- the gas-phase abstraction Ir(MeCp)(chd) + Cl → Ir(cyclo[CH2CHCHCHCHCH])(MeCp) + HCl, chd: 1,3-cyclohexadiene: ωB97X-D3(BJ) Hirshfeld charge on the Ir in the first product 0.15 e, Cl-H distance (new bond in the second product) 1.28 Å, Cl-H Mayer bond order (new bond in the second product) 0.99, Hirshfeld charge on the Cl in the second product -0.13 e